Calculated properties

Crystal; Space group; Functional; Result
Li2ThI6; P-31m; r2SCAN+rVV10; net spin moment 0.00 μB per atom
Ni₃Ga₂Ge; P6̄m2, No. 187; DFT-r2SCAN; enthalpy of formation -0.37 eV atom⁻¹
AlNbO₃; P2₁, No. 4; DFT-r2SCAN; enthalpy of formation -2.92 eV atom⁻¹
ZnInAlSnN₄; Pc, No. 7; DFT-HSE06; calculated energy gap 2.08 eV
Be₃Hf₂O₇; P4̄2₁m, No. 113; DFT-r2SCAN; "energy gain upon hole self-trapping 0.88 eV; depth of the hole polaron level 3.26 eV"
κ-Hf₉W₄S; -; DFT-r2SCAN; net spin moment 0.00 μB per atom
Mg₁₁Hg₄SiTe₁₆; I4̄2m, No. 121; HSEsol; "calculated electronic band gap E_g with SOC included 0.65 eV; density 4.87 g/cc; decomposition energy (negative if stable) 65 meV atom⁻¹"
Sn₃₂GeS₇F₄₈; R3, No. 146; optB86b-vdW; volume 19.0 A^3/atom